Simulation summary

Within GGA-PBEsol, Cd₂Mg₃ZnS₆ in P1 is found to have a bulk modulus of 62 GPa.
Within SCAN, LaTa₂Ir₂ in Fmmm is found to have a density of states within about 0.4 eV of the Fermi level of 0.572 states/eV per atom.
Within GGA-PBEsol, ordered Mg₀.₅Cd₀.₅Te in Pm is found to have a computed band gap of 1.22 eV.
Al2BPAs2 in P3m1 (at 9 GPa) was studied in r2SCAN meta-GGA, where its change in volume equals -8.316 %.
Pt₂CuZn in Pmm2 was studied in r2SCAN meta-GGA, where its density of states within about 0.2 eV of the Fermi level equals 0.374 states/eV per atom, its mean Fermi velocity equals 7.019 10⁵ m/s, its Drude plasma energy (mean over directions) equals 6.246 eV and its resistivity times mean free path, ρλ (mean over directions) equals 9.876 10⁻¹⁶ Ω m².
Within GFN1-xTB (tight binding), ordered Hf₀.₅Zr₀.₅Ta₀.₅Nb₂.₅S₆ in P1 is found to have an energy of mixing from Zr2TaNb5S12 and Hf2TaNb5S12 in the P1 structure of 0.476 meV/atom.
VW₂N₃ in Cm (at the lattice parameters of TaW₂N₃) was studied in HISS+SOC (remark: doubtful: the run may have ended in a false, metastable or unconverged electronic or spin state), where its density of states within about 0.2 eV of the Fermi level equals 0.315 states/eV per atom.
Cu2Al2SO3 in Cm was studied in GGA-PBEsol, where its lowest optical phonon at the zone centre (negative if imaginary) equals 82.42 cm⁻¹.
RbMgInCl₆ in P312 was studied in TASK, where its computed band gap equals 5.50 eV.
ordered CdS₀.₂Te₀.₆Se₀.₂ in P1 was studied in HSE06 hybrid DFT, where its highest zone-centre vibration of the computed cell equals 253.1 cm⁻¹ and its energy of mixing from Cd5STe4 and Cd5SSe4 in the I-4 structure equals 4.741 meV/atom.
Ba₂IrZnO₆ in Fm3̄m (at p = 12 GPa) was studied in HSE06 hybrid DFT (remark: not the ground state), where its largest spin moment on one atom equals 1.369 μB.
ZrGe in Pnma was studied in r2SCAN meta-GGA, where its lattice constant a equals 7.103 Å, its lattice constant b equals 3.917 Å, its lattice constant c equals 5.407 Å, its density equals 7.234 g/cm³ and its mean distance to the nearest neighbour equals 2.700 Å.